TiAu2 (I4/mmm) (+2.4% biaxial strain in the (100) plane, other dimensions held) was studied in GGA-PBEsol, where its density of states within about 0.2 eV of the Fermi level equals 0.621 states/eV per atom, its mean Fermi velocity equals 2.206 10⁵ m/s, its spin polarisation near the Fermi level equals 35.71 %, its largest spin moment on one atom equals 0.301 μB, its energy relative to the unstrained cell equals 20.51 meV/atom and its mean in-plane stress, positive in tension equals 7.812 GPa.